When 3C-SiC [F-43m, cubic] is calculated with r2SCAN+rVV10, the formation energy is -0.32 eV per atom. In the lab, SiC (F-43m) shows a formation enthalpy of -65.3 kJ/mol, or -0.338 eV/atom (cubic, beta, 298.15 K). We ran DFT-r2SCAN on the (111) surface of GdTe2 [P4/nmm] and found that its surface energy is 0.37 J/m².